r²SCAN+rVV10 gives RbNa2HoI6 in C2 an enthalpy of formation of -1.6 eV per atom.
r²SCAN+U gives Mn2 O8 Sn3 in P63mc an enthalpy of formation of -1.9 eV per atom.
DFT-PBEsol gives YNi2Ga5 in Immm an enthalpy of formation of -0.5 eV per atom.
DFT-r2SCAN gives Hf2 In1 Nb1 in P4/mmm an enthalpy of formation of -0.2 eV per atom.
DFT-r2SCAN predicts that Ge3 La5 in P63/mcm has an enthalpy of formation of -0.8 eV per atom.
r²SCAN+rVV10 gives Ca1 O4 Sr1 in C2 an enthalpy of formation of -2.2 eV per atom.
optB86b-vdW gives La1 N5 Th4 in I4/m an enthalpy of formation of -1.7 eV per atom.
DFT-HSE06 gives Ca3Mg5Si8O24 in P1 an enthalpy of formation of -3.0 eV per atom.
r²SCAN+rVV10 gives Cd1 Mg2 O3 in P-3m1 an enthalpy of formation of -2.4 eV per atom.
DFT-r2SCAN gives Ca1 Gd4 N4 O1 in I4/m an enthalpy of formation of -2.0 eV per atom.
DFT-r2SCAN gives Bi4 Sr3 Zn2 in C2/m an enthalpy of formation of -0.7 eV per atom.
r²SCAN+rVV10 predicts that Co1 Cs1 P1 in P4/nmm has an enthalpy of formation of -0.5 eV per atom.